Simulation summary

At the MACE-MPA-0 (machine-learned potential) level, orthorhombic La₂Cu₅PdNi₄ (Cmmm, orthorhombic) shows a Hill-averaged shear modulus G_H of 44.84 GPa, an E_Hill of 118.3 GPa, a maximum phonon frequency at Γ (simulation cell) of 273.0 1/cm, a mixing energy relative to LaPd₃Ni₂ and LaCu₃Ni₂ in the P6/mmm structure of -24.00 meV/atom, a ν (Hill average) of 0.320 and a longitudinal wave speed c_L in a polycrystal of 4.515 km/s. At the HISS level, tetragonal Cs₂PdH₄ (I4/mmm, tetragonal) shows a Hill-averaged shear modulus G_H of 5.30 GPa, an E_Hill of 13.94 GPa, an elastic stiffness c11 of 17.56 GPa, an elastic stiffness c12 of 9.11 GPa, an elastic stiffness c13 of 8.86 GPa and an elastic stiffness c33 of 24.77 GPa. According to r2SCAN, Mg2ZnCdS4 (Cm) has a Hill-averaged shear modulus G_H of 22.36 GPa, an E_Hill of 60.09 GPa, a maximum phonon frequency at Γ (simulation cell) of 359.3 1/cm, a mixing energy relative to MgZnS₂ and MgCdS₂ in the P1 structure of 8.304 meV/atom, a ν (Hill average) of 0.344 and a longitudinal wave speed c_L in a polycrystal of 5.350 km/s. According to SevenNet-0 (machine-learned potential), monoclinic La₅NO₂SeS₃ (Cm, monoclinic) has a Hill-averaged shear modulus G_H of 31.39 GPa, an E_Hill of 81.18 GPa, a maximum phonon frequency at Γ (simulation cell) of 472.2 1/cm, a mixing energy relative to La₅NO₂S₄ and La₅NO₂Se₄ in the C2/m structure of 6.778 meV/atom, a ν (Hill average) of 0.293 and a longitudinal wave speed c_L in a polycrystal of 4.384 km/s. At the PET-OMat-S (machine-learned potential) level, orthorhombic CaMnOS (Cmc2₁, orthorhombic) (remark: not the ground state) shows a Hill-averaged shear modulus G_H of 30.21 GPa, an E_Hill of 78.49 GPa, a ν (Hill average) of 0.299, a longitudinal wave speed c_L in a polycrystal of 5.826 km/s, a v_t (polycrystal) of 3.119 km/s and a Debye temperature Θ_D from the average sound velocity of 387.8 K. At the MACE-MPA-0+D3(BJ) (machine-learned potential) level, orthorhombic PbInGaO₄ (Imma, orthorhombic) shows a Hill-averaged shear modulus G_H of 29.75 GPa, an E_Hill of 81.86 GPa, a maximum phonon frequency at Γ (simulation cell) of 584.7 1/cm, a ν (Hill average) of 0.376, a longitudinal wave speed c_L in a polycrystal of 4.392 km/s and a v_t (polycrystal) of 1.960 km/s. At the PET-MAD-S 1.6+D3(BJ) (machine-learned potential) level, trigonal ordered Mg₀.₅Hg₀.₂₅Zn₀.₂₅S (P3m1, trigonal) shows a Hill-averaged shear modulus G_H of 19.73 GPa, an E_Hill of 53.58 GPa, an elastic stiffness c11 of 88.57 GPa, an elastic stiffness c12 of 50.94 GPa, an elastic stiffness c13 of 44.55 GPa and an elastic stiffness c33 of 107.8 GPa. According to MEAM (force field), tetragonal Mn₂Fe₂Co₃ (I4/mmm, tetragonal) has a Hill-averaged shear modulus G_H of 69.42 GPa, an E_Hill of 184.2 GPa, an elastic stiffness c11 of 219.0 GPa, an elastic stiffness c12 of 150.8 GPa, an elastic stiffness c13 of 160.1 GPa and an elastic stiffness c33 of 216.8 GPa.